We ran r²SCAN on a Zn atom (neighbours O at 1.91, 1.96 and 2.13 Å; H at 1.79 Å; nearest metal Zn at 2.67 Å; 1.79 Å from the defect) at an O vacancy holding one H (charge -1; as H on metal; the missing O was bonded to 1 In and 3 Zn; nearest metals Zn at 1.8 Å, Zn at 2.0 Å, Zn at 2.2 Å, In at 2.7 Å and Zn at 3.0 Å) in amorphous indium-zinc oxide (1:5 In:Zn) (remark: not checked against measurements; a learned potential made the glass; it may ionize in a larger cell; metals trap two of the electrons, and in HSE06 such forms are almost never as stable as charge +1; includes a lasting rearrangement of the glass; without the cell's charged background, about 0.2 eV higher per unit of positive charge; with the core hole its sign may differ) and found that its Zn 1s binding energy shift without final-state effects, relative to the Zn average in the defect-free film is 0.70 eV and its initial-state Zn 1s core-level binding energy shift relative to the same atom in the defect-free structure is 0.62 eV.
When gaseous ZrCl4(OH2) (name: aquatetrachlorozirconium) is calculated with CCSD(T)//ωB97X-D3(BJ) (remark: not checked against measurements), the IE_v is 11.32 eV, the adiabatic ionization energy is 10.26 eV, the vertical electron affinity EA_v is 0.82 eV, the electron affinity (adiabatic) is 1.40 eV and the vertical detachment energy of the anion is 2.00 eV.
When substitutional Y (Y_C) in cubic diamond (carbon) (charge 0, spin 1/2, about Cs symmetry, nucleus: C with 4 C at 1.51 to 1.56 Å, 2.2 Å from the atom with the most spin, mean of 2 alike) is calculated with HSE06, the A_iso(¹³C) is 26.1 MHz, the ¹³C anisotropic hyperfine parameter b (A∥ = a + 2b) is 2.68 MHz, the Voronoi atomic spin population ρ is 0.022 electrons, the s-orbital spin population in the atom's PAW sphere is 0.004 electrons and the p-orbital spin population in the atom's PAW sphere is 0.012 electrons.
When a Hf–H defect pair (Hf_Al–H_i) in theta-alumina (charge -2, Cs symmetry, local vibrational mode: the 2nd highest of 3) is calculated with r²SCAN, the vibrational frequency in the harmonic approximation is 1497 cm-1, the harmonic vibrational frequency (100-site supercell, single k-point) is 1490 cm-1 and the harmonic frequency with the defect's H replaced by D is 1082 cm-1.
When substitutional N on an O site near the amorphous HfO2/amorphous InGaZn4O7 interface (1.9 Å into the amorphous InGaZn4O7 from interface 2, at a site bonded to 1 Ga + 1 In + 2 Zn, Fermi level at the VBM of amorphous InGaZn4O7, against N2 molecules and O2 molecules) is calculated with HSE06 (remark: one site in one model; includes a wider rearrangement of the stack; not converged with the cell's size; not checked against measurements), the E_form(q = +3) is -1.29 eV, the E_form(q = +2) is 1.87 eV, the E_form(q = +1) is 3.31 eV, the E_form(q = 0) is 4.33 eV and the E_form(q = -1) is 5.76 eV.
We ran ωB97M-V//r²SCAN+rVV10 on the reaction O-Si(SiCl3)Cl2* + NH3 → O-Si(SiCl3)Cl(NH2)* + HCl (co-reactant's ligand exchange; following O-H* + Si2Cl6 → O-Si(SiCl3)Cl2* + HCl; the grafted Si is bonded to one O of the surface; SiCl3 = trichlorosilyl) on OH-terminated α-cristobalite SiO2(101), 4.9 single SiOH/nm² (cell cross-section 1.63 nm² parallel to the surface) (remark: r2SCAN+rVV10 missed its lab check on barriers; the saddle covers only part of the step) and found that its activation barrier, largest rise from a minimum to a saddle is 0.77 eV and its saddle-point energy relative to the separated reactants is -0.09 eV.
When a Ga dangling bond (backed by three N) near the interface of SiO2 on GaN(1-100) (0.7 Å into the GaN from interface 2, total charge 0, reaction: Ga• + HF → Ga-F + H) is calculated with HISS (remark: one path at one site in one model; an end point may not be fully relaxed; more than one step, with one saddle converged; not checked against measurements), the ΔE‡ (forward) is 1.74 eV and the back-reaction barrier, Eb,rev is 1.01 eV.
When a substitutional Rh impurity at the Zn site (Rh_Zn) in wurtzite zinc oxide (P6_3mc) (charge 0, spin 3/2, about C3v symmetry, nucleus: Rh with 4 O at 2.11 to 2.14 Å, part of the defect and with the most spin) is calculated with r²SCAN on HSE06 geometries, the Voronoi atomic spin population ρ is 2.261 electrons.